Calculated properties

Task: estimate the DFT (r2SCAN) result for ordered CsAl0.25Ga0.75H2 [Cm] (remark: doubtful).
Answer: average nearest-neighbor distance 1.980 Å and average distance from Ga to its 2 nearest neighbors 1.649 Å

Task: estimate the DFT (r2SCAN) result for CuGeAsSe (11-20) [R3m] (7.9 Å film).
Answer: average nearest-neighbor distance 2.371 Å, film thickness t from the outermost nuclear positions 6.704 Å and shortest interatomic distance 2.317 Å

Task: estimate the hybrid DFT (HSE06) result for Ba2CaSeO6 (110) [Fm-3m] (5.8 Å film).
Answer: average nearest-neighbor distance 2.004 Å, film thickness t from the outermost nuclear positions 4.902 Å and shortest interatomic distance 1.710 Å

Q: What does DFT (r2SCAN) give for Sc3Cu (010) [Pnma] (8.7 Å film)?
A: The average nearest-neighbor distance is 2.572 Å, the film thickness t from the outermost nuclear positions is 7.370 Å and the shortest interatomic distance is 2.545 Å.

Task: estimate the DFT (r2SCAN) result for the (110) surface of Mg4Au3Ga [P4/mmm] (9.3 Å film).
Answer: average nearest-neighbor distance 2.799 Å, film thickness t from the outermost nuclear positions 7.201 Å and shortest interatomic distance 2.766 Å

Task: estimate the DFT (PBEsol) result for a slab model of the (010) surface of Co2Pt2NiAl (about 7 Å thick (on the ordered crystal's own axes), with Fe for the outermost Al).
Answer: average nearest-neighbor distance 2.464 Å, vertical height h between the lowest and highest atoms 5.492 Å and substituent–host nearest-neighbor distance in the film 2.513 Å

Q: What does DFT (r2SCAN) give for VNiGe (010) [P21/m] (6.1 Å film)?
A: The average nearest-neighbor distance is 2.384 Å, the film thickness t from the outermost nuclear positions is 4.293 Å and the shortest interatomic distance is 2.306 Å.

Q: What does hybrid DFT (HSE06) give for the (100) surface of Cs2CuAuI6 [I4/mmm] (8.1 Å film)?
A: The average nearest-neighbor distance is 2.863 Å, the film thickness t from the outermost nuclear positions is 7.681 Å and the shortest interatomic distance is 2.433 Å.

Task: estimate the DFT (PBEsol) result for Zn2NBr (100) [Pna21] (12.4 Å film).
Answer: average nearest-neighbor distance 2.015 Å, film thickness t from the outermost nuclear positions 10.84 Å and shortest interatomic distance 1.810 Å

Q: What does DFT (PBEsol) give for the (010) surface of Mn2Al3Si2 [Cm] (4.5 Å film) (remark: doubtful)?
A: The average nearest-neighbor distance is 2.428 Å, the film thickness t from the outermost nuclear positions is 3.438 Å and the shortest interatomic distance is 2.322 Å.

Task: estimate the hybrid DFT (HSE06) result for ZrPbO4 (110) [I41/a] (5.5 Å film).
Answer: average nearest-neighbor distance 2.025 Å, film thickness t from the outermost nuclear positions 4.795 Å and shortest interatomic distance 1.916 Å

Task: estimate the DFT (r2SCAN) result for HfTaCN (11-20) [R-3m] (6.3 Å film).
Answer: average nearest-neighbor distance 2.095 Å, film thickness t from the outermost nuclear positions 4.811 Å and shortest interatomic distance 2.046 Å

Task: estimate the DFT (PBEsol) result for a slab model of the (001) surface of MgYPd (about 13 Å thick (on the ordered crystal's own axes), with La for the outermost Y).
Answer: average nearest-neighbor distance 2.762 Å, vertical height h between the lowest and highest atoms 11.69 Å and substituent–host nearest-neighbor distance in the film 2.853 Å

Task: estimate the DFT (r2SCAN) result for RhNi3 (0001) [P63/mmc] (6.1 Å film).
Answer: average nearest-neighbor distance 2.503 Å, film thickness t from the outermost nuclear positions 4.065 Å and shortest interatomic distance 2.500 Å

Q: What does DFT (r2SCAN) give for ordered InP0.25As0.5Sb0.25 (100) [I-42m] (15.4 Å film)?
A: The average nearest-neighbor distance is 2.627 Å, the film thickness t from the outermost nuclear positions is 12.80 Å and the shortest interatomic distance is 2.546 Å.

Q: What does DFT (r2SCAN) give for ordered Hf0.25Zr0.25Ti0.5N (11-20) [R-3m] (4.7 Å film)?
A: The average nearest-neighbor distance is 2.090 Å, the film thickness t from the outermost nuclear positions is 3.051 Å and the shortest interatomic distance is 2.045 Å.